MoCo2B4, (001) film, about 12 Å thick, with Fe for the outermost Co; PBEsol; N(E) within ~0.2 eV of E_F 0.354 states/eV per atom; spin polarisation near the Fermi level -13.71 %; largest single-site spin moment (m_max) 1.560 μB
orthorhombic Hf2ZrTiN4Br4 (Fmm2), freestanding sheet, 2-layer; rev-vdW-DF2; orientationally averaged effective hole mass (harmonic average) 0.387 m_0
trigonal In5AlP4As2 (P3m1), Sn_As (next to 4 In), site fraction 1/8; r2SCAN (remark: doubtful); substitution energy 1.71 eV
orthorhombic Mo3Al (010) (Immm), 4.4 Å thick; PW91; N(E) within ~0.2 eV of E_F 1.165 states/eV per atom
orthorhombic PdNiSi2 (Pmn21); PBEsol; unit-cell edge length a 3.386 Å; cell length b 5.370 Å; unit-cell parameter c 5.832 Å; theoretical density 6.931 g/cm^3; ⟨d_NN⟩ 2.333 Å; shortest nearest-neighbor distance 2.333 Å
cubic elemental ruthenium (Ru) (Fm-3m), Zn_Ru, site fraction 1/27; PBE; substitution energy 0.01 eV
MgAl2 (Cmmm), (010) surface, 12.6 Å film; PBE; N(E) within ~0.2 eV of E_F 0.487 states/eV per atom
AgAl (R-3m), (11-20) surface, 8.9 Å film; PBE; ⟨d_NN⟩ 2.753 Å; film thickness (nucleus to nucleus) 7.383 Å; shortest nearest-neighbor distance 2.695 Å
rhombohedral Cd2Zn3S5 (R3m); PBE; calculated E_g 1.30 eV
cubic BaSnO3 (Pm-3m), K substituting for Ba, 1 in 7; PBEsol; calculated maximum gap around the Fermi energy 0.745 eV; calculated E_gap (HOMO-LUMO) 0.000 eV; vs measured: undoped BaSnO3 (perovskite, Pm-3m): band gap 3.1 eV
monoclinic GaAlP2 (Cm); r2SCAN+D3(BJ); mean atomic volume 20.2 Å³ per atom
B1 magnesium monoxide, As_O, site fraction 1/27; PBE; total magnetization of the cell 0.999 μB; largest single-site spin moment (m_max) 0.321 μB
orthorhombic TiTaSi4 (010) (Amm2), 5.3 Å thick; PBE; surface energy γ 1.90 J m-2
trigonal In2GaTe2Se (P3m1), Si_Ga, site fraction 1/4; PBEsol; N(E) within ~0.4 eV of E_F 0.417 states/eV per atom
WAl12 (Im-3), Mo substituting for W, 1 in 4; PBE; unit-cell edge length a 7.591 Å; ⟨d_NN⟩ (dopant site, 12-fold coordination) 2.734 Å; volumetric strain based on volume per atom -0.055 %
orthorhombic Ti5NiBSi2 (Amm2); PBEsol; mean atomic volume 13.5 Å³ per atom